DFT results

Compound  Case  Functional  Remark  Result
α-cristobalite SiO₂(101) surface with 4.9 single silanol groups per nm²  C atom (in C6H16NSi; bonded to 3 H and C; one of 2 alike) of the adsorbed product of the step O-H* + SiMe3(NEt2) → O-SiMe2(NEt2)* + CH4, coverage 0.61 per nm²  HSE06 ΔSCF on r2SCAN+rVV10 geometries  not checked against measurements; the product may have lower forms  core-level C 1s binding-energy shift (relative to C bonded to 3 H and C in gaseous SiMe3(NEt2)) 0.13 eV
bare Si(100) p(2×2) surface with tilted dimers  C atom (bonded to 3 F and C; one of 2 alike) of intact adsorbed hexafluoroacetylacetone (enol), coverage 0.85 per nm²  r2SCAN ΔSCF on r2SCAN+rVV10 geometries  not checked against measurements; less sure, as electrons probably drifted into a level that the hole pulls down  C 1s core-level shift (CLS) referenced to C in gas-phase hfacH bound to 3 F and C with bond lengths to heavy atoms of 1.32, 1.34, 1.35 and 1.54 Å -1.55 eV; final-state (screening) part of the C 1s shift (relative to C bonded to 3 F and C in gaseous Hhfac, 1.32, 1.34, 1.35 and 1.54 Å from its heavy neighbours) -1.36 eV
Ru(0001), with a full layer of H in fcc hollows  C atom (bonded to 3 H and C) of intact adsorbed BuNH2, coverage 0.99 per nm²  r2SCAN ΔSCF on r2SCAN+rVV10 geometries  not checked against measurements; the hole is probably overscreened in this small cell  core-level C 1s binding-energy shift (relative to C bonded to 3 H and C in gaseous BuNH2, after adding the adsorbate-free surface's work function) -0.59 eV; final-state (screening) part of the C 1s shift (relative to C bonded to 3 H and C in gaseous BuNH2, after adding the adsorbate-free surface's work function) -1.43 eV
a-HfO₂ with OH coverage of 6.7 nm⁻²  C atom (bonded to 3 H and C; one of 2 alike) of intact adsorbed AlMe2(OiPr), coverage 0.84 per nm²  PBEsol ΔSCF on r2SCAN+rVV10 geometries  not checked against measurements; one small patch, and a learned potential made the glass  C 1s binding energy minus that of C bonded to 3 H and one C in gaseous AlMe2(OiPr) -1.16 eV
amorphous InGaZnO4 with 6.9 OH per nm²  C atom (in a molecule with no bond to the surface; bonded to 3 H and N; one of 2 alike) of intact adsorbed SiMe3(NMe2), coverage 0.86 per nm²  HSE06 ΔSCF on r2SCAN+rVV10 geometries  not checked against measurements; one small patch, and a learned potential made the glass; the surface is metastable, as it has a lower form  ΔBE(C 1s) vs. C bonded to 3 H and 1 N in Me3SiNMe2(g) -0.58 eV
F-terminated amorphous Al₂O₃ (7.2 F nm⁻²)  C atom (bonded to H, O and 2 C) of intact adsorbed iPrOH, coverage 0.90 per nm²  HSE06 ΔSCF on r2SCAN+rVV10 geometries  not checked against measurements; one small patch, and a learned potential made the glass; the surface is metastable, as it has a lower form  core-level C 1s binding-energy shift (relative to C bonded to H, O and 2 C in gaseous iPrOH) 1.25 eV
clean W(110) surface  C atom (in C2H5S; bonded to 3 H and C) of the adsorbed product of the step EtSH → SEt* + H* (EtSH dissociates at a bond to H), coverage 0.88 per nm²  PBEsol ΔSCF on r2SCAN+rVV10 geometries  not checked against measurements; the product may have lower forms  core-level C 1s binding-energy shift (relative to C bonded to 3 H and C in gaseous EtSH, after adding the adsorbate-free surface's work function) -0.98 eV
clean Mo(110) surface  C atom (bonded to H and 2 C, and to Mo of the surface; C-C 1.43 to 1.46 Å, C-surface Mo 2.21 Å; one of 3 alike) of intact adsorbed benzene, coverage 0.89 per nm²  RPBE ΔSCF on r2SCAN+rVV10 geometries  not checked against measurements  core-level C 1s binding-energy shift (relative to C bonded to H and 2 C in gaseous C6H6, after adding the adsorbate-free surface's work function) -1.82 eV